Calculated properties

formula & symmetry & method & remark & result \\
\hline
W$_{7}$Mo & R$\bar{3}$m, No. 166 & r2SCAN+DMFT at 600 K with a fixed double counting, paramagnetic & - & gap in the paramagnetic DMFT spectral function 0.0 eV; DMFT mass enhancement 1/Z 1.00; DMFT Sommerfeld coefficient per mole of formula units 8.8 mJ/(mol K²); largest DMFT instantaneous on-site magnetic moment (z component) 1.70 Bohr magnetons; largest long-time local moment (z component, paramagnetic DMFT) 0.10 Bohr magnetons \\
Mn2GeSe5 & R-3m & r2SCAN+rVV10 & the magnetic order is undecided & total magnetic moment per atom 0.80 Bohr magnetons per atom \\